Simulation summary

With r2SCAN on HSE06 geometries, we obtain for a Co dopant on a Ti site (CoTi) in rutile TiO<sub>2</sub> (P4<sub>2</sub>/mnm) (charge -1, spin 2, about D2h symmetry, nucleus: Ti with 6 O at 1.94 to 1.99 Å, 3.55 Å from the atom with the most spin, mean of 4 alike) (remark: hardly checked against measurements for such a metal; the ground state is unsure; in a test radical the isotropic part was over 25% off the all-electron value) an isotropic ⁴⁷Ti hyperfine coupling a of -0.17 MHz and an axial ⁴⁷Ti hyperfine coupling b (A∥ = a + 2b) of -0.20 MHz.